Calculations on ordered Sn0.4Si0.1Ge0.5 (Cm) with hybrid DFT (HSE06) yield a density of electronic states g(E) within roughly 0.4 eV on either side of the Fermi level of 0.031 states/eV per atom. With SCAN+rVV10, we obtain for a Lu atom occupying a Sc lattice site in Mg2Sc3Pd3 (P63/mcm) (site fraction 1/12) a density of electronic states g(E) within roughly 0.4 eV on either side of the Fermi level of 0.710 states/eV per atom. Calculations on ScZrIrAg (F-43m) with r2SCAN+SOC yield a density of electronic states g(E) within roughly 0.4 eV on either side of the Fermi level of 0.689 states/eV per atom. With r2SCAN+SOC, we obtain for BaPd2P (I41/amd) a density of electronic states g(E) within roughly 0.4 eV on either side of the Fermi level of 0.362 states/eV per atom. Calculations on HfNbAu (P4/nmm) with DFT (r2SCAN) yield a density of electronic states g(E) within roughly 0.4 eV on either side of the Fermi level of 0.738 states/eV per atom. Calculations on a neutral P vacancy defect in BiP (P2/m) (32-site supercell) with WC yield a density of electronic states g(E) within roughly 0.4 eV on either side of the Fermi level of 0.265 states/eV per atom. Calculations on AuSbTe2 (Cmmm) with DFT (r2SCAN) yield a density of electronic states g(E) within roughly 0.4 eV on either side of the Fermi level of 0.452 states/eV per atom. With OFR2, we obtain for an Ag atom occupying a Ta lattice site in TaIrSi (Pnma) (doped with 6.25% silver) a density of electronic states g(E) within roughly 0.4 eV on either side of the Fermi level of 0.366 states/eV per atom. With r2SCAN+rVV10, we obtain for Mo2AlSiGe2 (Amm2) a density of electronic states g(E) within roughly 0.4 eV on either side of the Fermi level of 0.380 states/eV per atom and a mixing energy relative to MoAlGe and MoSiGe in the I4mm structure of -13.10 meV atom⁻¹. Calculations on Nb substituting for Ta (site 2 of 2) in Ta3Ti2VC6 (P-1) (1 in 6) with SCAN+rVV10 yield a density of electronic states g(E) within roughly 0.4 eV on either side of the Fermi level of 0.340 states/eV per atom. With DFT (PBEsol), we obtain for a neutral Pt vacancy defect (8-fold site) in Ca2ZrPt3Ge4 (P-4m2) (30-site supercell) a density of electronic states g(E) within roughly 0.4 eV on either side of the Fermi level of 0.478 states/eV per atom. Calculations on a neutral Ta vacancy defect (next to 7 Ta and 7 W) in Ta7W5 (Cmmm) (24-site supercell) with hybrid DFT (HSE06) yield a density of electronic states g(E) within roughly 0.4 eV on either side of the Fermi level of 0.720 states/eV per atom. With DFT (PBEsol), we obtain for NiAl7 (Fm-3m) a density of electronic states g(E) within roughly 0.4 eV on either side of the Fermi level of 0.432 states/eV per atom. With optB88-vdW, we obtain for a neutral native Co interstitial in Zr3CoPtNiAl3 (P3) (27-site supercell) (remark: doubtful: the average over energy may be far from the value at the Fermi level itself, and can even change the other way) a density of electronic states g(E) within roughly 0.4 eV on either side of the Fermi level of 0.573 states/eV per atom. Calculations on NbPtSi (Pnma) with hybrid DFT (HSE06) yield a density of electronic states g(E) within roughly 0.4 eV on either side of the Fermi level of 0.402 states/eV per atom. Calculations on a Hg atom occupying an Ag lattice site in Ca2Mg3Ag (P63/mmc) (site fraction 1/6) with DFT-LDA yield a density of electronic states g(E) within roughly 0.4 eV on either side of the Fermi level of 0.617 states/eV per atom. With DFT (PBEsol), we obtain for a Ti atom occupying a Nb lattice site (3-fold site) in NbN (P-62m) (site fraction 1/18) a density of electronic states g(E) within roughly 0.4 eV on either side of the Fermi level of 0.112 states/eV per atom. Calculations on Ba3Ru2BiO9 (P-3m1) with WC yield a density of electronic states g(E) within roughly 0.4 eV on either side of the Fermi level of 0.582 states/eV per atom. Calculations on a neutral Si-on-Ni antisite in YNi2SiP (I4mm) (25-atom cell) with DFT (PBEsol) yield a density of electronic states g(E) within roughly 0.4 eV on either side of the Fermi level of 0.355 states/eV per atom. Calculations on a neutral Au vacancy defect (next to 2 Au, 8 Pd and 2 Sc) in Sc2Pd5Au5 (C2/m) (36-site supercell) with TM yield a density of electronic states g(E) within roughly 0.4 eV on either side of the Fermi level of 0.343 states/eV per atom. Calculations on ZrTi2MoN2 (P2/m) with DFT (r2SCAN) yield a density of electronic states g(E) within roughly 0.4 eV on either side of the Fermi level of 0.467 states/eV per atom. With DFT (PBEsol), we obtain for Co substituting for Ni (site 2 of 3) in PdNi6 (I4/mmm) (1 in 30) a density of electronic states g(E) within roughly 0.4 eV on either side of the Fermi level of 1.468 states/eV per atom, a spin polarization near the Fermi level of -63.55 %, a net spin magnetic moment per cell of 21.35 μ_B and a highest spin magnetic moment among all atomic sites of 1.845 μ_B. Calculations on Ir2Ga (P2/m) with rev-vdW-DF2 yield a density of electronic states g(E) within roughly 0.4 eV on either side of the Fermi level of 0.580 states/eV per atom. Calculations on Hf5PtZn4 (P4/mmm) with HISS yield a density of electronic states g(E) within roughly 0.4 eV on either side of the Fermi level of 0.384 states/eV per atom. With DFT (r2SCAN), we obtain for a Mo atom occupying a Cr lattice site in Nb2CrFe3 (R-3m) (site fraction 1/4) a density of electronic states g(E) within roughly 0.4 eV on either side of the Fermi level of 1.250 states/eV per atom. Calculations on Si4C3Ge (Pmm2) with DFT (PBEsol) yield a density of electronic states g(E) within roughly 0.4 eV on either side of the Fermi level of 0.109 states/eV per atom. Calculations on an Ag atom occupying a Ni lattice site in L10 NiPt (doped with 6.25% silver) with DFT-LDA yield a density of electronic states g(E) within roughly 0.4 eV on either side of the Fermi level of 1.642 states/eV per atom, a spin polarization near the Fermi level of -25.61 %, a net spin magnetic moment per cell of 13.44 μ_B and a highest spin magnetic moment among all atomic sites of 0.657 μ_B. With DFT-LDA, we obtain for a neutral Ni vacancy defect (site 3 of 4) in Ca3Ni8In (R3m) (36-site supercell) a density of electronic states g(E) within roughly 0.4 eV on either side of the Fermi level of 0.902 states/eV per atom. Calculations on Mg substituting for Pd (4-fold site) in Pd2Si (P31m) (1 in 18) with GAM yield a density of electronic states g(E) within roughly 0.4 eV on either side of the Fermi level of 0.182 states/eV per atom. Calculations on Sn4S6SeTe (P3m1) with DFT-LDA (remark: doubtful) yield a density of electronic states g(E) within roughly 0.4 eV on either side of the Fermi level of 0.154 states/eV per atom. With vdW-DF2, we obtain for TiNbGaC (P63mc) a density of electronic states g(E) within roughly 0.4 eV on either side of the Fermi level of 0.357 states/eV per atom. Calculations on MgAgF4 (P21/c) with DFT (PBEsol) yield a density of electronic states g(E) within roughly 0.4 eV on either side of the Fermi level of 0.411 states/eV per atom.